Q: What does DFT (PBE) give for Pb2HfZrS6 (space group Pmc21, orthorhombic)?
A: The electron effective mass is 0.67 m_e.

Q: What does DFT (PBE) give for Mg2Al3InS8 (space group R-3m, rhombohedral)?
A: The electron effective mass is 0.35 m_e.

Q: What does DFT (PBEsol) give for Mg2ZnCdW4O16 (space group C2)?
A: The electron effective mass is 2.10 m_e.

Task: estimate the PBE+D3(BJ) result for a sheet of ordered HfS1.5Se0.5 (space group Cm, monoclinic) (2-layer stack) (remark: doubtful).
Answer: electron effective mass 0.39 m_e